{"compound": "hydroxylated monoclinic ZrO2(-111) surface (4.5 bridging OH/nm²)", "system": "surface O atom (bonded to Zr, and to Hf of the adsorbate; 0.4 Å above the adsorbate-free surface's top heavy atom) beside the adsorbed product of the step O-H* + O-Hf(C5H5)(NMe2)2* → (O)2Hf(C5H5)(NMe2)* + HNMe2 (earlier: HfCp(NMe2)3 binds at O-H and loses NMe2 as HNMe2), θ = 0.75 nm⁻²", "method": "HSE06 ΔSCF on r2SCAN+rVV10 geometries", "remark": "its lab check passed, but had no case like this; the product may have lower forms", "O 1s core-level binding energy (CLBE, from the surface's pre-adsorption vacuum level, aligned to one measured peak) [eV]": 534.19, "binding energy offset of the oxygen 1s photoemission peak from the substrate's own peak [eV]": -0.44}
{"compound": "gas-phase reaction AlH2F → AlH2 + F", "method": "a collision-limit estimate on ωB97M-V//PBE0-D3(BJ)", "remark": "not checked against measurements", "upper-bound log10 k(p→∞) at 200 °C, with k in s⁻¹": -56.4, "upper-bound log10 k(p→∞) at 300 °C, with k in s⁻¹": -43.6, "upper-bound log10 k(p→∞) at 400 °C, with k in s⁻¹": -34.6}
{"compound": "polar o-phase (Pca21) Hf0.5Zr0.5O2 (101) film with 8 layers of metal ions and vacuum on both sides", "system": "polar axis c, Hf and Zr in alternate planes, at +3% biaxial strain, with 1 × (OH⁻ added on the positive face and H⁺ added on the negative face) per 39 Å² cell", "method": "r2SCAN+rVV10", "remark": "not checked against measurements", "⟨d_bond⟩ in cation layer 7 from the P+ face [Å]": 2.153, "⟨d_bond⟩ in cation layer 8 from the P+ face [Å]": 2.069}
{"compound": "wurtzite AlN containing 33.3 at.% indium relative to total cations", "system": "stress-free, Al32In16N48 SQS supercell, one configuration, monodomain", "method": "r2SCAN+rVV10", "frozen-ion piezoelectric stress coefficient e33 [C m⁻²]": -0.59, "internal-strain contribution to the piezoelectric constant e33 [C m⁻²]": 1.90, "clamped-ion elastic constant C33 [GPa]": 422}
{"compound": "single Sn atom on a pristine 2D GaSe sheet, one monolayer thick and freestanding", "system": "as adsorbed, periodic sheet model with 64 atoms", "method": "r2SCAN+rVV10", "absolute HOMO level on the vacuum scale, atom side [eV]": -4.37, "E_LUMO vs. vacuum level on the side with the atom [eV]": -3.62}
{"compound": "Ir/Cu(110) (single adatom)", "method": "r2SCAN+rVV10", "remark": "this method missed its lab check on metal adatoms; the adatom is metastable, as it's lower once it enters or rearranges the surface", "adsorption energy relative to the free atom (negative = bound) [eV]": -5.595}
{"compound": "melt-quenched amorphous InGaZnO4 (quench rate 270 K/ps)", "system": "O atom (bonded to 2 In, 1 Ga and 1 Zn; 3.56 Å from the defect) at interstitial H (charge -1; as H on metal; nearest metals Ga at 1.7 Å, Ga at 1.8 Å, Ga at 2.5 Å, In at 2.8 Å and Ga at 3.2 Å)", "method": "LAK on r2SCAN geometries", "remark": "such values missed their lab check; a learned potential made the glass; usually not the lowest form at this charge; includes a lasting rearrangement of the glass", "NQCC C_Q for ¹⁷O [MHz]": -3.26}
{"compound": "N(CH3)2 adlayer on the N-terminated ε-TaN(10-11) surface", "system": "periodic surface cell of 1.12 square nanometres", "method": "RPBE//rev-vdW-DF2", "remark": "not checked against measurements", "adlayer energy of formation normalized per adsorbate, 0.9 adsorbates per nm², reference gases CH4, NH3 and H2 [eV]": 1.12, "adlayer energy of formation normalized per adsorbate, 1.8 adsorbates per nm², reference gases CH4, NH3 and H2 [eV]": 1.14, "adlayer energy of formation normalized per adsorbate, 2.7 adsorbates per nm², reference gases CH4, NH3 and H2 [eV]": 1.19, "adlayer energy of formation normalized per adsorbate, 3.6 adsorbates per nm², reference gases CH4, NH3 and H2 [eV]": 1.22, "adlayer energy of formation normalized per adsorbate, 4.5 adsorbates per nm², reference gases CH4, NH3 and H2 [eV]": 1.61, "adlayer energy of formation normalized per adsorbate, 5.4 adsorbates per nm², reference gases CH4, NH3 and H2 [eV]": 2.10}
{"compound": "the gas-phase protolysis SiH(CH3)3 + HI → SiHI(CH3)2 + CH4", "method": "PW6B95-D3(BJ)//ωB97X-D3(BJ)", "remark": "the same calculation in ωB97M-V missed its lab check on activation energies", "Δ‡H at 298 K (singlet PES, referenced to separated reactants) [kJ/mol]": 129.2}
{"compound": "O vacancy decorated with 2 Cl atoms near the amorphous Al2O3/amorphous InGaZnO4 interface", "system": "depth in a-Al2O3 = 0.6 Å, relative to interface 1", "method": "HISS", "remark": "one site in one model; a lower structure may be missing; not checked against measurements", "binding energy of 2 Cl relative to free atoms (positive = bound), in charge state +2 before and after [eV]": 0.48, "E_bind(2 Cl) referenced to free atoms, positive for binding, at EF = EV of a-InGaZnO4 [eV]": 0.48, "energy released on binding 2 free Cl atoms, for EF at mid-gap of amorphous InGaZnO4 [eV]": 1.05, "binding energy of 2 Cl relative to free atoms (positive = bound), with the Fermi level at the conduction band minimum of amorphous InGaZnO4 [eV]": 4.61}
{"compound": "OH-terminated α-cristobalite SiO2(101) with 4.9 single Si-OH groups per nm²", "system": "band of the symmetric C-H stretch of CH3 bonded to Si (2 modes per cell) at the reacting site after the step O-H* + SiMe3Cl → O-SiMe2Cl* + CH4, slab model with a cell area of 1.6 nm²", "method": "GGA-PBEsol", "remark": "the product may have lower forms", "average bond length for the stretching mode [Å]": 1.104}
{"compound": "Cu atom occupying an Pd site in amorphous Pd80Si20", "system": "mean value over the sites sampled", "method": "PBEsol on r2SCAN geometries", "remark": "not checked against measurements; a learned potential made the glass; some hops differ from the host atom's; sites were chosen for an easy hop of the host's atom", "binding energy to a neighboring Pd vacancy (positive = attractive) [eV]": -0.08}